Simulation summary

Crystal & System & Method & Remark & Transition level above valence band of 4H-SiC (+1/0) [eV] \\
\hline
N-containing O vacancy near the Al$_2$O$_3$ interface with the 4H-SiC(0001) face & in a-Al$_2$O$_3$ 0.8 Å from interface 1, the Si-face 4H-SiC(0001)/a-Al$_2$O$_3$ interface & HISS & one site in one model; one charge is only metastable; the same calculation in HSE06 missed its lab check & -0.42 \\